Computed values

## Mn2Cu3 (space group C2/m)
MACE-MPA-0 (machine-learned potential) results
volume: 12.8 Å³ per atom

## ordered ZrGa1.5Al1.5 (space group I-4m2), biaxial ε_∥ = -0.8%, (001) plane
PBE results
density of states within about 0.2 eV of the Fermi level: 0.243 states/eV per atom

## Ta4WZrC6 (space group P3m1)
PET-OMAD-S (machine-learned potential) results
shear modulus (Hill average): 157.6 GPa
Young's modulus (Hill average): 402.2 GPa
elastic constant C11: 499.6 GPa
elastic constant C12: 177.3 GPa
elastic constant C13: 223.8 GPa
elastic constant C33: 444.6 GPa

## InGa2AlO6 (space group Cm), biaxial ε_∥ = -1.6%, (001) plane
PBE results
longest distance from Al to its first shell of neighbours: 1.863 Å
strain normal to the (001) plane: 1.385 %

## Ta3Ni2Al4 (space group C222)
SevenNet-l3i5 (machine-learned potential) results
remark: without LO-TO splitting
highest zone-center phonon: 327 cm⁻¹

## Co2GaAl (space group P4/mmm), +2% uniaxial strain along [110]
r2SCAN results
density of states within about 0.2 eV of the Fermi level: 0.472 states/eV per atom
mean Fermi velocity: 2.413 10⁵ m/s

## AuMn (space group Pm-3m)
r2SCAN results
remark: not the ground state
volume: 16.5 Å³ per atom

## PbHgF3 (space group R3c)
PET-MAD-S 1.6 (machine-learned potential) results
formation energy: -1.86 eV per atom

## Sr2ZrSnO6 (space group Pmm2)
PBEsol results
electron effective mass: 0.32 electron masses

## KSbSe2 (space group P2/c), biaxial ε_∥ = -4.5%, (100) plane
PET-MAD-S 1.6 (machine-learned potential) results
remark: without LO-TO splitting
highest zone-center phonon: 221 cm⁻¹

## MgInSe2I (space group P2/m)
PBE results
volume: 30.2 Å³ per atom

## Li2NiW2O8 (space group P-1), biaxial ε_∥ = -1.5%, (010) plane
HSE06 results
magnetic moment: 0.15 μB per atom

## ZrTi3Si4 (space group Pm)
PBEsol results
lattice constant a: 8.306 Å
lattice constant b: 3.663 Å
lattice constant c: 8.314 Å
density: 4.720 g/cm³
mean distance to the nearest neighbour: 2.497 Å
β of the conventional cell: 105.1 °

## YGa2AlN4 (space group Pm), biaxial ε_∥ = -0.8%, (001) plane
PET-OMat-S (machine-learned potential) results
volume: 12.9 Å³ per atom

## PbWO5 (space group Amm2)
MACE-MPA-0 (machine-learned potential) results
volume: 15.7 Å³ per atom

## Cd3HgSe2Te2 (space group Pmm2), biaxial ε_∥ = -2%, (001) plane
PBE+D3 results
volume: 32.0 Å³ per atom